Calculated properties

## AlB2N3 (Cm)
GGA-PBE results
lattice constant a: 5.832 Å
b-axis lattice constant: 2.640 Å
lattice constant c: 7.060 Å
crystal density: 2.840 g/cc
⟨dNN⟩: 1.543 Å
β (conventional cell): 102.8 °

## rutile (titanium(IV) oxide), (110) face, 12.9 Å thick layer
GGA-PBE results
electron affinity: 5.22 eV
measured: TiO2 (rutile, P42/mnm): electron affinity 3.9 eV (approximate)

## In2Al5P7 (indium aluminum phosphide) (Cm), neutral In vacancy (site 1 of 2), 42-atom simulation cell
GGA-PBE results
remark: doubtful: the moment doesn't fit the electron count, so bands are partly filled on this k-mesh
total spin moment ms of the cell: 1.22 μB
highest spin moment of any atom: 0.300 μB

## CaBiS2F (P4/nmm), nanosheet, 2L
PBE+D3(BJ) results
electron affinity: 4.39 eV

## In3GaSe4 (indium gallium selenide), nanosheet
r2SCAN+D3(BJ) results
calculated band gap Eg: 1.82 eV

## β-SrSi2 (I41/amd)
PW91 results
DOS within ~0.4 eV of EF: 0.302 states/eV per atom

## Hf2ZrSe4S2, nanosheet
SevenNet-l3i5 (machine-learned potential) results
remark: doubtful: the cell and its end members may not have kept one structure
enthalpy of mixing from the two-dimensional end members Hf2ZrSe6 and Hf2ZrS6 of the same structure type: 1.403 meV per atom

## Nb-W-Mo compound NbWMo2 (Cmm2), (010) face, 4.5 Å thick layer
GGA-PBE results
DOS within ~0.2 eV of EF: 0.984 states/eV per atom

## B11 TiCu, (100) face, 6.2 Å thick layer
GGA-PBEsol results
remark: doubtful: it includes the strain energy of another functional's geometry
E_surf: 2.28 J m-2

## SnBiSbTe4, nanosheet
GGA-PBEsol results
electron affinity: 4.46 eV

## HfTi3O8 (hafnium titanium oxide) (I-42m)
SevenNet-0 (machine-learned potential) results
cell volume per atom: 10.4 A^3/atom

## GaAlO3 (gallium aluminum oxide) (R-3), (10-11) face, 16.1 Å thick layer
GGA-PBEsol results
E_surf: 1.95 J m-2